Within GGA-PBEsol, B$_{\mathrm{C}}$ (site 2 of 2) in Ti$_{5}$C$_{4}$N in R$\bar{3}$m (1 of 16 replaced) is found to have a substitution energy of 1.08 eV.
Mg3CuAl3Ge2 in P-62m was studied in PET-OMat-S (machine-learned potential), where its energy of formation equals -0.17 eV/atom.
A neutral B vacancy (site 3 of 3) in Sr2H3B5O11 in C2 (42-atom cell, from the pure elements) was studied in GGA-PBEsol, where its defect formation energy equals 8.93 eV.
The (001) surface of CaCoF4 in I41/a (8.2 Å film) was studied in r²SCAN+rVV10, where its ionization energy equals 5.79 eV.